Computed values

rev-vdW-DF2 predicts that the (010) facet of orthorhombic RhCoCuAl3 (Amm2) (film thickness 10.4 Å) has a computed band gap of 0.00 eV. PBEsol predicts that a Sr substitutional on Na in rhombohedral Cs2NaCoF6 (R-3m) (1 out of 4) has a net spin moment of the cell of 15 μB and a largest spin moment on one atom of 3.049 μB. r²SCAN gives a neutral Pb-on-Sr antisite defect in tetragonal Sr4PbSe5 (I4/m) (pure-element reservoirs, 30-atom supercell) a defect formation energy of 3.44 eV. rev-vdW-DF2 gives a Br substitutional on Se (site 1 of 4) in monoclinic TaWS2Se2 (Pm) (1 out of 8) a density of states within about 0.4 eV of the Fermi level of 0.358 states/eV per atom. PET-MAD-S 1.6+D3(BJ) (machine-learned potential) predicts that a sheet of TeAsCl (P3m1) (3 layers) has a cleavage energy of 0.54 J/m2. PBEsol predicts that monoclinic Fe2Ir2Rh2Pt3 (Cm) (remark: not the ground state) has a density of states within about 0.4 eV of the Fermi level of 1.165 states/eV per atom, a spin polarisation near the Fermi level of 3.85 %, a largest spin moment on one atom of 2.820 μB and an energy of mixing from Fe2Ir4Pt3 and Fe2Rh4Pt3 in the C2/m structure of -3.009 meV/atom. r2SCAN+rVV10 predicts that a neutral Ni vacancy in tetragonal LaPdNiSb2 (P4/nmm) (pure-element reservoirs, 30-atom supercell) has a defect formation energy of 0.68 eV. HSE12s predicts that the (010) facet of orthorhombic SrPdNiGa5 (Imm2) (film thickness 7.1 Å) (remark: doubtful: it includes the strain energy of another functional's geometry) has a surface energy of 1.13 J/m2. r2SCAN+D3(BJ)-ATM+SOC predicts that the (10-10) facet of hexagonal La3RhAl3Ge2 (P-62m) (film thickness 6.2 Å) has a work function of 2.91 eV. HSE12s gives Ba3CaRu2O9 (P-3m1) a density of states within about 0.4 eV of the Fermi level of 0.360 states/eV per atom. HISS predicts that a neutral Zn vacancy in Y5Zn2Bi (I4/mcm) (32-atom cell) has a density of states within about 0.4 eV of the Fermi level of 0.599 states/eV per atom. r²SCAN predicts that neutral interstitial H in hexagonal Na3Ca3AlSb4 (P6_3mc) (cell size N_atoms = 44) has a computed widest gap near the Fermi level of 0.895 eV and a computed gap between filled and empty levels of 0.000 eV. SG4 predicts that the (110) facet of monoclinic Ti6C3N2 (C2/m) (film thickness 4.3 Å) has a work function of 2.86 eV. MACE-MPA-0 (machine-learned potential) predicts that monoclinic VNbO4 (P2/c) has a volume of 11.5 Å³/atom. HSE06 predicts that the (110) facet of tetragonal MnCo4 (I4/m) (film thickness 3.9 Å) has a computed band gap of 0.00 eV. mBEEF gives BaInGe (P3m1) a density of states within about 0.2 eV of the Fermi level of 0.413 states/eV per atom and a mean Fermi velocity of 5.934 10⁵ m/s.